Simulation summary

1. AuCu5, (10-10) film, film thickness ca. 12 Å, Miller–Bravais indices {11-20} in the hexagonal parent, Zn substitution at the outermost Cu positions: HSE06 hybrid DFT work function φ 3.9 eV
2. Zn6Se5Te (space group P31m), (10-10) surface, 18.1 Å film: DFT (PBEsol) surface energy γ 0.4 J m⁻²
3. In3GeO6 (space group Cmc21), neutral Ge-on-In antisite (5-fold site), 40-atom cell, from the pure elements: BEEF-vdW (remark: doubtful: it includes the strain energy of another functional's geometry) formation energy 0.3 eV
4. Ag2InGaSe2Te2 (space group C2), point defect Bi_{Se}, 1-in-8 replacement: DFT (PBEsol) substitutional energy 1.6 eV
5. Co5Pd4Ni (space group P3m1): EAM (force field) incompressibility 173 GPa
6. D022 vanadium trialuminide (space group I4/mmm), point defect Sr_{V}, 1-in-9 replacement: HSE06 hybrid DFT substitutional energy 4.6 eV
7. beta-ditantalum nitride, point defect Sr_{Ta}, 1-in-18 replacement: DFT (PBEsol) substitutional energy 3.4 eV
8. A15 trichromium silicide, point defect Ta_{Cr}, 1-in-24 replacement: DFT (PBEsol) substitutional energy 0.7 eV
9. Rb2PtH6 (space group Fm-3m), point defect Sr_{Rb}, 1-in-16 replacement: DSH (remark: doubtful: the k-mesh, or the interpolation on it, may be too coarse) theoretical largest spacing between adjacent energy levels near the Fermi level 5.113 eV
10. Pb3SnO6 (space group R-3), (11-20) slab, 8.9-Å-thick slab: HSE06 hybrid DFT (remark: doubtful: the cells may differ in a second way, such as a distortion that only some of them made, so their differences needn't come from the stated change) electron affinity 4.0 eV
11. KBa3Nb4O12 (space group P4/mmm), point defect C_{O} (site 3 of 3), 1-in-24 replacement: r2SCAN meta-GGA length of lattice vector a 5.784 Å, length of lattice vector c 8.154 Å, mean dopant-site bond length (CN = 2) 1.983 Å, atomic volume change ΔΩ/Ω_0 0.763 %
12. BaHfAs2 (space group R-3m), (11-20) slab, 10.0-Å-thick slab: r2SCAN meta-GGA DOS near E_F (about ±0.2 eV) 0.151 states/eV per atom
13. In2ZrSe3 (space group P21/m), sheet, 2 layers: HLE17 ionization energy 4.9 eV
14. Cu6ZnGa (space group P-6m2), neutral point defect H_{i}, relative to the pure elements, supercell of 24 atoms: DFT (PBEsol) formation energy 0.7 eV
15. TaSn4Se10 (space group P-3m1), Te substituting for Se (site 2 of 5), 1 in 30: optB88-vdW (remark: doubtful: it includes the strain energy of another functional's geometry) substitutional energy 0.5 eV
16. Co4NiCu (space group P3m1), (11-20) slab, 4.9-Å-thick slab: SOGGA magnetic moment 1.3 μB per atom
17. Hf4GeC2S (space group P-6m2), neutral C interstitial, 32-atom cell, from the pure elements: PET-OMAD-S (machine-learned potential) formation energy 1.3 eV
18. SrSiV2O8 (space group P-3), (10-10) surface, 13.8 Å film: HISS theoretical minimum direct band gap 5.451 eV
19. Sr4Ca3 (space group I4/mmm): DFT (PBEsol) minimum optical phonon frequency ω_min at the Γ point (imaginary modes negative) 48.84 cm^-1
20. Zr3MoC2N2 (space group P1), neutral point defect Zr_{Mo}, periodic cell with 32 atoms: HSE06 hybrid DFT DOS near E_F (about ±0.4 eV) 0.209 states/eV per atom
21. RaAg2SnS4 (space group I222), (010) slab, 3.6-Å-thick slab: HSE06 hybrid DFT theoretical minimum direct band gap 3.041 eV
22. WIrRh (space group P21/m), (010) surface, 8.7 Å film: DFT (PBEsol) DOS near E_F (about ±0.2 eV) 1.125 states/eV per atom
23. Ti2Nb3N5 (space group C2/m): DFT (PBEsol) theoretical band-gap energy 0.0 eV
24. Ti2PdCu2Zn2 (space group R-3m): r2SCAN meta-GGA DOS near E_F (about ±0.4 eV) 0.457 states/eV per atom, spin polarization near the Fermi level 1.57 %, max. atomic spin moment m_s 0.482 μB
25. Ba2ThAg2Se5 (space group C2/m), (010) slab, 6.5-Å-thick slab: r²SCAN+SOC (remark: doubtful: it includes the strain energy of another functional's geometry) surface energy γ 0.7 J m⁻²
26. Ba3Au4Al4 (space group I-42m), point defect Eu_{Ba}, 1-in-9 replacement: DFT (PBEsol) length of lattice vector a 8.095 Å, length of lattice vector c 8.125 Å, mean dopant-site bond length (CN = 8) 3.267 Å, atomic volume change ΔΩ/Ω_0 -1.031 %
27. ZrTi3NbN5 (space group R3m), neutral Zr-on-Ti antisite (site 1 of 3), 40-atom cell, from the pure elements: r2SCAN meta-GGA formation energy 0.1 eV
28. Ba2TiSnO6 (space group Pmm2), point defect H_{O} (site 2 of 5), with 4.17% hydrogen: Hartree-Fock (remark: doubtful: the run may have ended in a false, metastable or unconverged electronic or spin state) total magnetization of the cell 0.000 μB, max. atomic spin moment m_s 0.000 μB
29. HfZrTi4N6 (space group P3m1), neutral point defect Hf_{Ti} (site 1 of 4), periodic cell with 48 atoms: DFT-LDA DOS near E_F (about ±0.4 eV) 0.391 states/eV per atom
30. Sn3Si6C (space group Imm2), (010) surface, 5.9 Å film: optB86b-vdW (remark: doubtful: it includes the strain energy of another functional's geometry) surface energy γ 1.1 J m⁻²
31. La3Al3Ga (space group Imm2): PET-MAD-S 1.6 (machine-learned potential) (remark: doubtful: it relaxed to a cell whose proportions differ from the given one's by over 8%) Voigt–Reuss–Hill shear modulus 21.94 GPa, modulus of elasticity (Hill average) 57.06 GPa, maximum phonon frequency at Γ (simulation cell) 312.3 cm^-1, mixing energy relative to La3Ga4 and La3Al4 in the Immm structure -0.291 meV/atom, polycrystalline Poisson's ratio ν (Hill average) 0.300, polycrystalline longitudinal elastic wave velocity v_l 3.912 km s⁻¹
32. Pb3SnS4 (space group C2/m), (010) slab, 6.2-Å-thick slab: r²SCAN+SOC (remark: doubtful: it includes the strain energy of another functional's geometry) surface energy γ 0.5 J m⁻²